{"formula": "Si(100)-(2×1), with one H on each dimer atom versus amorphous SiO2 with 4.1 OH per nm²", "case": "initial uptake of SnCl4 with no inhibitor, precursor at 10 Pa", "xc": "transition-state theory on rev-vdW-DF2//r²SCAN+rVV10 (no better than guessing on published processes)", "remark": "this method missed its lab check on sticking probabilities; first steps on ideal surfaces, not a film's selectivity; one patch of a glass that a learned potential made; the limits are for a further step that takes 1 s or no time; the slab has a lower form; this approach missed its lab check on selectivity; uptake on H-terminated Si may be too low; uptake on SiO2 may be too low", "log10(uptake rate on H-terminated Si / uptake rate on SiO2) at 250 °C (lower bound)": -6.4, "log10(uptake rate on H-terminated Si / uptake rate on SiO2) at 400 °C (lower bound)": -5.2, "log10(uptake rate on H-terminated Si / uptake rate on SiO2) at 550 °C (lower bound)": -6.4, "log10 uptake rate ratio (H-terminated Si/SiO2, 250 °C, upper bound)": -4.1, "log10 uptake rate ratio (H-terminated Si/SiO2, 400 °C, upper bound)": -3.0, "log10 uptake rate ratio (H-terminated Si/SiO2, 550 °C, upper bound)": -2.3}